Calculated properties

At the r2SCAN ΔSCF on HSE06 geometries level, a Si atom (bonded to 1 H at 1.49 Å and 3 Si at 2.31 to 2.53 Å; 3.9 Å from the defect's centre; 0.9 Å into the Si from the interface) at a regular Si-Si bond with added H (charge -1; 0.3 Å into the amorphous SiO2 from the interface) in a stack of SiO2 layer on the (001) surface of silicon (remark: atoms' shifts narrowly missed their lab check; one small model of the interface; the passivant doesn't stay bonded at the defect; the frozen core made Si's shifts 12% too large in test molecules) shows a core-level Si 2p binding-energy shift (relative to the same atom without the defect) of -1.13 eV. According to PBEsol ΔSCF on HSE06 geometries, a Si atom (bonded to 1 O at 1.64 Å, 2 N at 1.76 to 1.77 Å and 1 C at 1.85 Å; 3.5 Å from the defect's centre; 0.8 Å into the 4H-SiC from the interface) at interstitial H (charge -1; 3.8 Å into the 4H-SiC from the interface) in a stack of nitrided SiO2 on 4H-SiC(11-20) (remark: atoms' shifts narrowly missed their lab check; one small model of the interface; the frozen core made Si's shifts 12% too large in test molecules) has a core-level Si 2p binding-energy shift (relative to the same atom without the defect) of -0.49 eV, an initial-state part of the Si 2p shift (relative to the same atom without the defect) of -0.48 eV and a final-state (screening) part of the Si 2p shift (relative to the same atom without the defect) of -0.01 eV. At the PBEsol ΔSCF on HSE06 geometries level, a Si atom (bonded to 4 O at 1.59 to 1.65 Å; 2.5 Å from the defect's centre; 2.6 Å into the amorphous SiO2 from the interface) at interstitial O (charge 0; 1.6 Å into the amorphous SiO2 from the interface) in a stack of a-SiO2/a-InGaZnO4 stack (remark: atoms' shifts narrowly missed their lab check; one small model of the interface; the frozen core made Si's shifts 12% too large in test molecules) shows a core-level Si 2p binding-energy shift (relative to the same atom without the defect) of -0.30 eV, an initial-state part of the Si 2p shift (relative to the same atom without the defect) of -0.26 eV and a final-state (screening) part of the Si 2p shift (relative to the same atom without the defect) of -0.04 eV. According to PBEsol ΔSCF on HSE06 geometries, a Si atom (bonded to 4 O at 1.61 to 1.66 Å; bonded to the added O; 0.9 Å into the amorphous SiO2 from the interface) at interstitial O (charge -2; 0.3 Å into the amorphous SiO2 from the interface) in a stack of a-HfO2/a-SiO2 stack (remark: atoms' shifts narrowly missed their lab check; one small model of the interface; includes a wider rearrangement of the stack; atoms move off their sites; the frozen core made Si's shifts 12% too large in test molecules) has a core-level Si 2p binding-energy shift (relative to the mean line inside the amorphous SiO2 without the defect) of -0.40 eV, an initial-state part of the Si 2p shift (relative to the mean line inside the amorphous SiO2 without the defect) of -0.12 eV and a final-state (screening) part of the Si 2p shift (relative to the mean line inside the amorphous SiO2 without the defect) of -0.28 eV. At the PBEsol ΔSCF on HSE06 geometries level, a Si atom (bonded to 1 O at 1.67 Å, 2 Si at 2.36 to 2.37 Å and 1 Hf at 2.79 Å; 1.3 Å from the defect's centre; 0.4 Å into the Si from the interface) at an O vacancy (charge 0; 0.4 Å into the amorphous HfSiO4 from the interface) in a stack of HfSiO4 layer on the (001) surface of silicon (remark: atoms' shifts narrowly missed their lab check; one small model of the interface; the frozen core made Si's shifts 12% too large in test molecules) shows a core-level Si 2p binding-energy shift (relative to the same atom without the defect) of -0.93 eV, an initial-state part of the Si 2p shift (relative to the same atom without the defect) of -0.61 eV and a final-state (screening) part of the Si 2p shift (relative to the same atom without the defect) of -0.32 eV.